Calculated properties

ZrTi2Pd3 (P4/mmm) / r2SCAN / mean Bader charge (Zr): 1.15 e / mean Bader charge (Ti): 1.30 e / mean Bader charge (Pd): -1.25 e